First-principles data

DFT (r2SCAN) predicts that LaMg2Sn in P4/mmm has an electrons per atom (filled shells, Sn 5p) of 3.3 and a band centre from the Fermi level (filled shells, Sn 5p) of -2.09 eV.

DFT (r2SCAN) gives HIn2Ti6 in Fm-3m, no. 225 an electrons per atom (filled shells, H 1s) of 1.2 and a band centre from the Fermi level (filled shells, H 1s) of -6.71 eV.

DFT (r2SCAN) predicts that B2ErRh3 in P6/mmm, no. 191 has an electrons per atom (filled shells, Er 5d) of 2.0, a band centre from the Fermi level (filled shells, Er 5d) of -3.00 eV, an electrons per atom (filled shells, Rh 4d) of 8.2, a band centre from the Fermi level (filled shells, Rh 4d) of -3.35 eV, an electrons per atom (filled shells, B 2p) of 2.4 and a band centre from the Fermi level (filled shells, B 2p) of -4.39 eV.

DFT (r2SCAN) predicts that In2Pd4Zr3 in P-3m1, no. 164 has an electrons per atom (filled shells, Zr 4d) of 3.0, a band centre from the Fermi level (filled shells, Zr 4d) of -2.39 eV, an electrons per atom (filled shells, Pd 4d) of 9.2, a band centre from the Fermi level (filled shells, Pd 4d) of -3.57 eV, an electrons per atom (filled shells, In 5s) of 1.1 and a band centre from the Fermi level (filled shells, In 5s) of -6.33 eV.

r2SCAN+rVV10 gives Bi2Pt in Pbca, no. 61 an electrons per atom (filled shells, Pt 5d) of 9.0, a band centre from the Fermi level (filled shells, Pt 5d) of -3.64 eV, an electrons per atom (filled shells, Bi 6s) of 1.8, a band centre from the Fermi level (filled shells, Bi 6s) of -11.10 eV, an electrons per atom (filled shells, Bi 6p) of 3.1 and a band centre from the Fermi level (filled shells, Bi 6p) of -3.16 eV.

DFT (r2SCAN) predicts that Ag3Mg2Sc2Zn in P-4m2, no. 115 has an electrons per atom (filled shells, Sc 3d) of 2.2, a band centre from the Fermi level (filled shells, Sc 3d) of -1.60 eV, an electrons per atom (filled shells, Ag 4d) of 9.8, a band centre from the Fermi level (filled shells, Ag 4d) of -5.30 eV, an electrons per atom (filled shells, Zn 3d) of 10 and a band centre from the Fermi level (filled shells, Zn 3d) of -7.34 eV.

r2SCAN+U predicts that BaCu2Ge3O9·H2O in Cmcm has an electrons per atom (filled shells, Ba 5p) of 5.9, a band centre from the valence band top (filled shells, Ba 5p) of -11.48 eV, an electrons per atom (filled shells, Cu 3d) of 9.2, a band centre from the valence band top (filled shells, Cu 3d) of -3.46 eV, an electrons per atom (filled shells, Ge 4s) of 0.6 and a band centre from the valence band top (filled shells, Ge 4s) of -8.42 eV.

r2SCAN+U gives MoO7P2 in Pa-3, no. 205 an electrons per atom (filled shells, Mo 4d) of 3.6, a band centre from the valence band top (filled shells, Mo 4d) of -4.11 eV, an electrons per atom (filled shells, P 3p) of 0.9, a band centre from the valence band top (filled shells, P 3p) of -6.42 eV, an electrons per atom (filled shells, O 2p) of 4.9 and a band centre from the valence band top (filled shells, O 2p) of -4.25 eV.

DFT (r2SCAN) predicts that FeGa3Ti2 in P6_3/mmc, no. 194 has an electrons per atom (filled shells, Ti 3d) of 2.9, a band centre from the Fermi level (filled shells, Ti 3d) of -1.39 eV, an electrons per atom (filled shells, Fe 3d) of 6.8, a band centre from the Fermi level (filled shells, Fe 3d) of -2.46 eV, an electrons per atom (filled shells, Ga 4s) of 1.0 and a band centre from the Fermi level (filled shells, Ga 4s) of -7.44 eV.

DFT (r2SCAN) gives Co2InNNi in P4/mmm, no. 123 an electrons per atom (filled shells, Co 3d) of 7.8, a band centre from the Fermi level (filled shells, Co 3d) of -2.13 eV, an electrons per atom (filled shells, Ni 3d) of 8.8, a band centre from the Fermi level (filled shells, Ni 3d) of -2.22 eV, an electrons per atom (filled shells, In 5s) of 1.2 and a band centre from the Fermi level (filled shells, In 5s) of -7.33 eV.

DFT (r2SCAN) predicts that RhSr in P6_3/mmc, no. 194 has an electrons per atom (filled shells, Rh 4d) of 8.7 and a band centre from the Fermi level (filled shells, Rh 4d) of -2.12 eV.

DFT (r2SCAN) predicts that LaN3Nb2 in Immm, no. 71 has an electrons per atom (filled shells, N 2p) of 4.0 and a band centre from the Fermi level (filled shells, N 2p) of -4.81 eV.